First-principles data

## RuAl in Pm-3m, kink in the step along [1-11] on the (110) surface, unreconstructed, from the vicinal (10 7 -2) surface with kinks 12.0 Å apart and terraces 8.9 Å wide, the sort of kink that has 0.5 more Al atoms than the crystal and its terraces would have, mean over the Al atoms with 12 neighbours within 3.09 Å
GGA-PBEsol results
outward displacement from the bulk site (normal to the vicinal surface): 0.01 Å
mean change in its bond lengths from the bulk: -0.2 %

## niobium trialuminide (NbAl3) in I4/mmm, No. 139, (101) slab, relaxed 1×1 D0_22 slab (17.5 Å thick, Al-terminated both sides, cut at a 0.87 Å layer gap), one face, the Nb atom lying 1.59 Å below the outermost atom
r2SCAN meta-GGA results
remark: r2SCAN probably overstates the clean faces' magnetism
outward displacement from the bulk site: 0.03 Å
lateral displacement from the bulk site: 0.00 Å
Bader charge: -0.38 e
shortest Nb-Al distance: 2.721 Å

## rhodium (Rh) in Fm-3m, No. 225, step edge parallel to [1-10] between (110) terraces, average over 11-fold coordinated Rh atoms (neighbors within 3.20 Å) on the stepped (5 5 -1) surface with 9.4 Å wide terraces and unreconstructed single-layer steps
GGA-PBEsol results
outward displacement from the bulk site (normal to the vicinal surface): 0.04 Å
mean change in its bond lengths from the bulk: -0.4 %
centre of its occupied d states (relative to the Fermi level): -2.98 eV

## strontium oxide (SrO) in Fm-3m, No. 225, (211) slab, O atom 0.67 Å beneath the outermost atom of a relaxed 1×1 slab, Sr–O-terminated on both sides, thickness 15.8 Å, interlayer spacing 1.05 Å at the cleavage plane
r2SCAN meta-GGA results
remark: may depend on the slab's thickness
outward displacement from the bulk site: -0.21 Å
lateral displacement from the bulk site: 0.04 Å
Bader charge: -1.50 e
shortest O-Sr distance: 2.247 Å

## Rh2Si in Pnma, (001) surface, Co2Si-type structure, axes b < a < c, 22.1 Å slab, relaxed in the 1×1 cell, cut between atomic planes 0.80 Å apart, with Rh outermost on both sides, for the Si atom 2.00 Å below the outermost atom
r2SCAN meta-GGA results
remark: r2SCAN probably overstates the clean faces' magnetism
outward displacement from the bulk site: 0.06 Å
lateral displacement from the bulk site: 0.00 Å
Bader charge: 1.22 e
shortest Si-Rh distance: 2.342 Å

## titanium nitride (TiN) in Fm-3m, No. 225, open-type step running in the [11-2] direction on the (111) facet with nitrogen termination, unreconstructed, step height one layer, (243) vicinal with 8.9 Å terraces, most stable edge termination (PBEsol, chemical potentials midway between pure-element limits), minimum-coordination atom N with 3 neighbours, 1 N atom per period missing relative to bulk plus terraces, the Ti atom with 5 neighbours inside 2.53 Å
GGA-PBEsol results
outward displacement from the bulk site (normal to the vicinal surface): -0.07 Å
mean change in its bond lengths from the bulk: -3.8 %
centre of its occupied d states (relative to the Fermi level): -3.67 eV

## NiAl3 in Pnma, (001) surface, cementite-type structure, axes c < a < b, 19.0 Å slab, relaxed in the 1×1 cell, cut between atomic planes 1.10 Å apart, with Al outermost on both sides, for the Ni atom 0.34 Å below the outermost atom
r2SCAN meta-GGA results
outward displacement from the bulk site: -0.22 Å
lateral displacement from the bulk site: 0.06 Å
Bader charge: -3.22 e
shortest Ni-Al distance: 2.302 Å

## CuPd (110) surface in Pm-3m, No. 221, slab thickness: 16.9 Å, surface cell: 1×1 (relaxed), spacing of the cleaved atomic planes: 2.11 Å, termination: Cu/Pd on each side, site: outermost Cu
r2SCAN meta-GGA results
outward displacement from the bulk site: -0.02 Å
lateral displacement from the bulk site: 0.00 Å
Bader charge: 0.20 e
shortest Cu-Pd distance: 2.563 Å

## diplatinum silicide (Pt2Si) in I4/mmm, No. 139, (110) slab, topmost Pt atom on the Pt-terminated side of a relaxed 16.7 Å thick (1×1) slab, other side Si-terminated, cleaved between planes 1.39 Å apart
r2SCAN meta-GGA results
outward displacement from the bulk site: -0.03 Å
lateral displacement from the bulk site: 0.00 Å
Bader charge: -0.60 e
shortest Pt-Si distance: 2.387 Å